## AlCo8NbTi2 (Fmmm, #69)
DFT (PBEsol) results
formation energy referenced to the Pmmm phases of Ti3Co8Al and Nb3Co8Al: -0.597 meV per atom